tetragonal YNi2As2 (P4/nmm, #129); r²SCAN; interband ε2 (0.5 eV) 66; interband ε2 (0.75 eV) 53; interband ε2 (1 eV) 35; interband ε2 (1.25 eV) 20; interband ε2 (1.5 eV) 16; interband ε2 (2 eV) 16
tetragonal WPt2 (I4/mmm, #139); r²SCAN; interband ε2 (0.5 eV) 98; interband ε2 (0.75 eV) 65; interband ε2 (1 eV) 54; interband ε2 (1.25 eV) 44; interband ε2 (1.5 eV) 37; interband ε2 (2 eV) 24
CaZn2Ga (Amm2); r²SCAN; interband ε2 (3 eV) 15; interband ε2 (5 eV) 4.2
Zr2Pd3Au4 (C2/m); r²SCAN; interband ε2 (3 eV) 19; interband ε2 (5 eV) 8.5
monoclinic Sc2Pt2Ga (C2/c, #15); r²SCAN; interband ε2 (3 eV) 11; interband ε2 (5 eV) 9.4
orthorhombic RbHgSnTe3 (Cmcm, #63); r²SCAN+rVV10; interband ε2 (0.5 eV) 0.85; interband ε2 (0.75 eV) 3.3; interband ε2 (1 eV) 4.0; interband ε2 (1.25 eV) 4.5; interband ε2 (1.5 eV) 5.5; interband ε2 (2 eV) 6.2
tetragonal Mn5B3 (I4/mcm, #140); r²SCAN; interband ε2 (0.5 eV) 68; interband ε2 (0.75 eV) 48; interband ε2 (1 eV) 44; interband ε2 (1.25 eV) 39; interband ε2 (1.5 eV) 32; interband ε2 (2 eV) 27
tetragonal PdPt4Au (P4/mmm, #123); r²SCAN; interband ε2 (0.5 eV) 144; interband ε2 (0.75 eV) 74; interband ε2 (1 eV) 52; interband ε2 (1.25 eV) 39; interband ε2 (1.5 eV) 30; interband ε2 (2 eV) 19
hexagonal Ca2Ru12P7 (P-6, #174); r²SCAN; interband ε2 (0.5 eV) 67; interband ε2 (0.75 eV) 46; interband ε2 (1 eV) 30; interband ε2 (1.25 eV) 30; interband ε2 (1.5 eV) 30; interband ε2 (2 eV) 24
Sr3ScIn12 (P4/mmm); r²SCAN; interband ε2 (3 eV) 7.7; interband ε2 (5 eV) 4.3
MgAg2Au8 (C2/m); r²SCAN; interband ε2 (3 eV) 6.8; interband ε2 (5 eV) 4.3
cubic TiFe3C (Pm-3m, #221); r²SCAN; interband ε2 (3 eV) 18; interband ε2 (5 eV) 11
monoclinic Pd6As2Se (C2/m, #12); r²SCAN; interband ε2 (3 eV) 11; interband ε2 (5 eV) 6.5
hollandite-type KRu4O8; r²SCAN; interband ε2 (0.5 eV) 5.1; interband ε2 (0.75 eV) 9.0; interband ε2 (1 eV) 7.9; interband ε2 (1.25 eV) 6.2; interband ε2 (1.5 eV) 15; interband ε2 (2 eV) 6.0
triclinic NaYbP2S6 (P-1, #2); r²SCAN; interband ε2 (0.5 eV) 3.9; interband ε2 (0.75 eV) 2.2; interband ε2 (1 eV) 1.6; interband ε2 (1.25 eV) 1.1; interband ε2 (1.5 eV) 0.69; interband ε2 (2 eV) 0.31
orthorhombic PdCu5Zn6 (Cmmm, #65); r²SCAN; interband ε2 (3 eV) 9.6; interband ε2 (5 eV) 5.9